AmSiF7 [P2_1] by r2SCAN meta-GGA -> energy separation to the next valence band of the same spin 0.00 eV
FePtInO6 [P4_2nm] by r²SCAN+U -> energy separation to the next valence band of the same spin 0.00 eV
CsLi3Np2S6 [C2/m] by r²SCAN+rVV10 -> energy separation to the next valence band of the same spin 0.24 eV
MnPoI6 [P-31m] by r²SCAN+U+rVV10 -> energy separation to the next valence band of the same spin 0.00 eV
BaMoSbO6 [P312] by r²SCAN+U -> energy separation to the next valence band of the same spin 1.65 eV
NaTlFeBr5 [C2/c] by r²SCAN+U+rVV10 -> energy separation to the next valence band of the same spin 0.00 eV
Zn4MnTe5 [P3m1] by r²SCAN+rVV10 -> energy separation to the next valence band of the same spin 0.07 eV
Li4MnOF5 [C2/m] by r²SCAN+U -> energy separation to the next valence band of the same spin 0.05 eV
Ba3BiFe2O8 [P-3m1] by r²SCAN+U -> energy separation to the next valence band of the same spin 0.00 eV
Cs2VBr4F2 [C2/m] by r²SCAN+U+rVV10 -> energy separation to the next valence band of the same spin 0.00 eV
CsGdMgS3 [Cmcm] by r²SCAN+rVV10 -> energy separation to the next valence band of the same spin 0.00 eV
RbCoRuCl6 [C2] by r²SCAN+U+rVV10 -> energy separation to the next valence band of the same spin 0.01 eV